Computed values

When Cu2HgSiTe2Se2 in C2, No. 5 is calculated with r2SCAN+SOC (remark: The undoped crystal's own electrons and holes change the coefficient by 10 μV/K or more up to 10¹⁹ per cm³ at 600 K and up to 10²⁰ at 900 K, and the second set's often at heavier doping and lower temperature too. Those values, of which some even have their sign reversed, hang on the gap, and on giving electrons and holes the same relaxation time. r2SCAN usually makes a gap too narrow. HSE06 gives these bands a gap of 0.76 eV), the ratio of electrical conductivity to relaxation time at 300 K without doping is 0.019 ×10¹⁸ per Ω m s, the ratio of electrical conductivity to relaxation time at 600 K without doping is 0.35 ×10¹⁸ per Ω m s and the ratio of electrical conductivity to relaxation time at 900 K without doping is 1.4 ×10¹⁸ per Ω m s.

When Ba2MgP2 in Ibam, No. 72 is calculated with HSE06+SOC, the ratio of electrical conductivity to relaxation time at 600 K without doping is 1.5e-05 ×10¹⁸ per Ω m s and the ratio of electrical conductivity to relaxation time at 900 K without doping is 0.0020 ×10¹⁸ per Ω m s.

We ran r2SCAN+SOC on K2AgVS4 in Fddd and found that its ratio of electrical conductivity to relaxation time at 900 K without doping is 0.0011 ×10¹⁸ per Ω m s.

When Sn3TeS8 in R-3m is calculated with r2SCAN+SOC (remark: The undoped crystal's own electrons and holes change the coefficient by 10 μV/K or more up to 10¹⁹ per cm³ at 600 K and up to 10¹⁹ at 900 K, and the second set's often at heavier doping and lower temperature too. Those values, of which some even have their sign reversed, hang on the gap, and on giving electrons and holes the same relaxation time. r2SCAN usually makes a gap too narrow. HSE06 gives these bands a gap of 0.96 eV), the a-axis electrical conductivity per relaxation time σ/τ of the undoped material at 300 K is 0.00012 ×10¹⁸ per Ω m s, the a-axis electrical conductivity per relaxation time σ/τ of the undoped material at 600 K is 0.068 ×10¹⁸ per Ω m s, the a-axis electrical conductivity per relaxation time σ/τ of the undoped material at 900 K is 0.67 ×10¹⁸ per Ω m s, the σ_cc/τ at zero doping and T = 300 K is 5.6e-05 ×10¹⁸ per Ω m s, the σ_cc/τ at zero doping and T = 600 K is 0.032 ×10¹⁸ per Ω m s and the σ_cc/τ at zero doping and T = 900 K is 0.32 ×10¹⁸ per Ω m s.

We ran r2SCAN+SOC on Ca4BiNTe in Cmcm, No. 63 (remark: The undoped crystal's own electrons and holes change the coefficient by 10 μV/K or more up to 10¹⁸ per cm³ at 900 K, and the second set's often at heavier doping and lower temperature too. Those values hang on the gap, and on giving electrons and holes the same relaxation time. r2SCAN usually makes a gap too narrow. HSE06 gives these bands a gap of 0.87 eV) and found that its σ_cc/τ at zero doping and T = 300 K is 1e-05 ×10¹⁸ per Ω m s, its σ_cc/τ at zero doping and T = 600 K is 0.0091 ×10¹⁸ per Ω m s and its σ_cc/τ at zero doping and T = 900 K is 0.12 ×10¹⁸ per Ω m s.

We ran HSE06+SOC on AlSiP in P3m1, No. 156 and found that its a-axis electrical conductivity per relaxation time σ/τ of the undoped material at 900 K is 0.00056 ×10¹⁸ per Ω m s and its σ_cc/τ at zero doping and T = 900 K is 0.00037 ×10¹⁸ per Ω m s.

We ran r2SCAN+SOC on Cs2ZrSe3 in Cmcm, No. 63 and found that its ratio of electrical conductivity to relaxation time at 900 K without doping is 0.00043 ×10¹⁸ per Ω m s.

We ran r2SCAN+SOC on Zn2P2Se6 in R-3, No. 148 and found that its ratio of electrical conductivity to relaxation time at 900 K without doping is 0.00026 ×10¹⁸ per Ω m s.